DFT results

| crystal | symmetry | case | method | result |
|---|---|---|---|---|
| orthorhombic Sr3AsBi | Pmmn, #59 | - | HSE06 hybrid DFT | formation energy -1.16 eV per atom |
| MgSnCu4 | F-43m | - | r2SCAN+SOC | volume 14.2 Å³ per atom |
| monoclinic Ba2Bi2O2Te2S | C2/m, #12 | - | HSE12s | bulk modulus 38 GPa |
| monoclinic Cu2SiS3 | - | +1.8% shear strain between [010] and [100] | r2SCAN meta-GGA | energy relative to the unstrained cell 0.758 meV/atom; shear stress 0.773 GPa |